When thallium indium zirconium telluride (Tl$_{5}$In$_{3}$Zr$_{2}$Te$_{8}$) in P1 is calculated with SOGGA11 (remark: doubtful: it includes the strain energy of another functional's geometry), the E$_{mix}$ (ref. Tl$_{4}$ZrTe$_{4}$ and In$_{4}$ZrTe$_{4}$, both C2/m) is 8.150 meV/atom.
When the point defect Bi$_\text{Mg}$ in magnesium germanium phosphide (MgGeP$_{2}$) in I$\bar{4}$2d (1 in every 10 substituted) is calculated with mBEEF, the total spin magnetic moment of the cell is 1 Bohr magnetons and the maximum local spin moment is 0.193 Bohr magnetons.
We ran PBEsol on the point defect Si$_\text{N}$ (next to 1 Al and 3 Ga) in ordered In$_{0.125}$Ga$_{0.625}$Al$_{0.25}$N in P$\bar{4}$m2 (1 in every 16 substituted) and found that its total spin magnetic moment of the cell is 0.934 Bohr magnetons and its maximum local spin moment is 0.191 Bohr magnetons.
When the (001) surface of Rh-Al compound RhAl$_{8}$ in I4/mmm (7.9 Å thick) is calculated with HSE06 (remark: doubtful), the electronic density of states near the Fermi level (within about 0.2 eV) is 0.290 states/eV per atom.
We ran r²SCAN+D3(BJ) on a 2D slab of ScIBr in P2$_{1}$/m (4 monolayers) and found that its cleaving energy is 0.23 J m⁻².
When the point defect Se$_\text{I}$ in silver iron iodide (AgFeI$_{4}$) in I$\bar{4}$ (x_Se = 5%) is calculated with PBEsol (remark: not the ground state), the a-axis lattice constant is 6.104 Å, the unit-cell edge length c is 11.44 Å, the mean dopant-site bond length (CN = 2) is 2.367 Å and the relative change in mean atomic volume is -3.218 %.
We ran TM on the neutral point defect N$_\text{i}$ in Sc-Hf-Ir compound Sc$_{2}$HfIr$_{9}$ in P4/mmm (supercell of 24 atoms) and found that its electronic density of states near the Fermi level (within about 0.4 eV) is 0.696 states/eV per atom.
When the (10$\bar{1}$0) surface of Al$_{3}$As$_{2}$Sb in P6$_{3}$mc (10.7 Å thick) is calculated with LDA, the calculated E$_{g}$ is 0.89 eV.
We ran r²SCAN+SOC on the neutral point defect Ga$_\text{Zn}$ (4-fold site) in Ba-Pd-Zn-Ga compound Ba$_{2}$Pd$_{4}$Zn$_{3}$Ga in P$\bar{4}$m2 (30 atoms per supercell, pure elements as reference) (remark: doubtful: it includes the strain energy of another functional's geometry) and found that its defect formation energy is -0.26 eV.
When Y$_{4}$GeBiTe$_{2}$ in P2/m is calculated with PBEsol, the volume is 28.0 Å³/atom.
We ran r²SCAN on the Hf-Ta-Fe compound HfTaFe$_{4}$ in F$\bar{4}$3m and found that its electronic density of states near the Fermi level (within about 0.4 eV) is 0.684 states/eV per atom, its spin polarization ratio near the Fermi energy is 1.67 % and its maximum local spin moment is 2.393 Bohr magnetons.
When Ti substituting for Zr in CaZrP2 in R-3m (1 in 7) is calculated with HSE06 (remark: doubtful: it includes the strain energy of another functional's geometry), the energy of substitution is 1.03 eV.
We ran HISS on trirutile MgBi$_{2}$O$_{6}$ and found that its calculated electronic gap between occupied and empty levels is 2.319 eV.
When the neutral point defect Hf$_\text{Ti}$ in a sheet of hafnium titanium selenide (Hf$_{2}$TiSe$_{6}$) (supercell of 36 atoms) is calculated with PBEsol, the ionisation energy is 5.57 eV.
We ran LDA on LaYBiSc$_{3}$O$_{9}$ in Cm (remark: doubtful) and found that its m$_{e}$* is 1.79 m₀.
We ran r²SCAN on the (100) surface of KHg2AlS4 in I222 (12.8 Å film) and found that its surface energy γ is 0.48 J m⁻².
We ran HSE06+D3(BJ) on AsSe$_{2}$ in C2/m and found that its calculated widest gap in the density of states around E$_{F}$ is 1.113 eV and its calculated electronic gap between occupied and empty levels is 1.113 eV.
When the neutral point defect O$_\text{i}$ in lead iron niobium oxide (Pb$_{2}$FeNbO$_{6}$) in Amm2 (supercell of 30 atoms) is calculated with r²SCAN-L (remark: not the ground state), the electronic density of states near the Fermi level (within about 0.4 eV) is 0.178 states/eV per atom, the spin polarization ratio near the Fermi energy is 11.43 %, the total spin magnetic moment of the cell is 12.46 Bohr magnetons and the maximum local spin moment is 3.416 Bohr magnetons.
When the point defect Al$_\text{Sn}$ (site 4 of 4) in ordered Sn$_{0.8}$Ge$_{0.2}$S$_{0.8}$Se$_{1.2}$ in P1 (1 in every 8 substituted) is calculated with HSE06+D3(BJ), the calculated widest gap in the density of states around E$_{F}$ is 0.865 eV and the calculated electronic gap between occupied and empty levels is 0.000 eV.
When the point defect Sr$_\text{Y}$ in yttrium tungsten boride (YWB$_{4}$) in Pbam (1 in every 8 substituted) is calculated with r²SCAN+SOC, the calculated widest gap in the density of states around E$_{F}$ is 0.248 eV and the calculated electronic gap between occupied and empty levels is 0.000 eV.
When the (11$\bar{2}$0) surface of Pd-Ni-Au compound Pd$_{2}$NiAu in R$\bar{3}$m (6.9 Å thick) is calculated with PBEsol, the electronic density of states near the Fermi level (within about 0.2 eV) is 1.395 states/eV per atom, the spin polarization ratio near the Fermi energy is -66.49 % and the maximum local spin moment is 0.908 Bohr magnetons.
We ran HSE06 on the (001) surface of Hf-Ag compound HfAg in P4/nmm (13.1 Å thick) and found that its electronic density of states near the Fermi level (within about 0.2 eV) is 0.619 states/eV per atom.
We ran HSE06 on Cu4Mg2TiSnS2Te6 in Cm and found that its formation energy from the elements is -0.58 eV per atom.
We ran PBEsol on the (100) surface of Sc$_{4}$CS$_{3}$ in I4/mmm (12.6 Å thick) and found that its surface energy γ is 0.72 J m⁻².